[r2SCAN] TbNiSi2(111) slab [No. 63], NSP calculation: surface energy = 1.60 J/m²
[r2SCAN] NaPd3HgPb4(0001) slab [No. 191]: surface energy = 0.23 J/m²
[r2SCAN] Ca2MgPd2 [Immm], (011) surface: surface energy = 0.88 J/m²
[r2SCAN] Li4H(01-12) slab [No. 166]: surface energy = 0.48 J/m²
[r2SCAN+D4] ZrTeSe(0001) slab [No. 156]: surface energy = 0.12 J/m²
[r2SCAN] SrCl2F4 [Fddd], (100) surface: surface energy = 0.27 J/m²
[r2SCAN] Pd2AgZn(110) slab [No. 139]: surface energy = 1.25 J/m²
[r2SCAN+D4] AsTeSe4(100) slab [No. 12]: surface energy = 0.16 J/m²
[r2SCAN+rVV10] Cs4Cd2GeSiTe8(100) slab [No. 9]: surface energy = 0.27 J/m²
[r2SCAN] silver(II) oxide(100) slab [No. 223]: surface energy = 0.69 J/m²
[r2SCAN] LuMgAu2Sn2(113) slab [No. 115]: surface energy = 1.15 J/m²
[r2SCAN] Cu8GeTeS5(110) slab [No. 31] (remark: perhaps lowered by a distortion): surface energy = 0.24 J/m²
[r2SCAN] aluminum diboride(0001) slab [No. 191]: surface energy = 1.04 J/m²
[r2SCAN] AlTi3Si3O12N [R3], (10-10) surface: surface energy = 1.49 J/m²
[r2SCAN] magnesium silver antimonide(311) slab [No. 216] (remark: may be polar): surface energy = 0.62 J/m²
[r2SCAN] CuNi6O12(110) slab [No. 119]: surface energy = 0.84 J/m²